Computed values

| compound | symmetry | case | theory | real part of the complex refractive index at 589 nm with excitonic effects | measured |
|---|---|---|---|---|---|
| tetragonal Zn3WN4 | #121 | - | HSE06+BSE | 2.687 | - |
| orthorhombic ordered Mg0.75Zn0.25O | #44 | at a pressure of 4 GPa | HSE06+BSE | 1.821 | - |
| rock salt aluminium nitride | - | - | G0W0+BSE | 2.372 | AlN (wurtzite, P63mc): refractive index = 2.15 (300 K, infrared) |
| cubic HfPtSi | #216 | at a pressure of 5 GPa | HSE06+BSE | 4.425 | - |
| 10H-SiC | P3m1 | +1% uniaxial strain along [0001] | HSE06+BSE | 2.645 | unstrained SiC (phase not stated): refractive index = 2.67 (at 589 nm) |
| hexagonal KLiSe | #187 | in the unit cell of KLiS | G0W0+BSE | 2.045 | - |
| cubic germanous oxide | #198 | - | HSE06+BSE | 2.777 | GeO (amorphous): refractive index = 1.78 |
| monoclinic Li2PbGeSeS3 | #8 | - | G0W0+BSE | 3.083 | - |
| t-zirconium(IV) oxide | - | biaxially strained by -2% in the (100) plane | G0W0+BSE | 2.353 | ZrO2 (tetragonal, P42/nmc): refractive index = 2.05 (film, visible region, approximate) |
| AcZn2PN4 | I-42m | +2.25% biaxial strain in the (100) plane | HSE06+BSE | 2.575 | - |
| ilmenite-type magnesium metagermanate | - | - | HSE06+BSE | 1.922 | MgGeO3 (phase not stated): refractive index = 1.741 (at 589 nm, least principal value) |
| orthorhombic hafnium(IV) oxide | #29 | (001)-plane biaxial strain: -3%, cell clamped out of plane | HSE06+BSE | 2.258 | unstrained HfO2 (phase not stated): refractive index = 1.95 (infrared) |